Simulation summary

| crystal | space group | case | theory | result |
|---|---|---|---|---|
| Ir2MnHf(110) surface | Fm-3m | thickness t = 8.9 Å | PBEsol+DMFT | largest persistent d-electron local moment in the paramagnet 4.068 μ_B; largest equal-time local magnetic moment of any d shell 4.155 μ_B |
| Sc5Sb4Se | Immm | - | DFT (r2SCAN) | lattice parameter a 4.094 Å; b 5.814 Å; c-axis lattice parameter 20.55 Å |
| CaRuNiSi2 | I-4m2 | (100) surface, 5.9 Å film | DFT (PBEsol) | work function Φ 4.3 eV |
| SnGaMg14 | Amm2 | - | LAK | electronic density of states near the Fermi level (within about 0.4 eV) 0.347 states/eV per atom |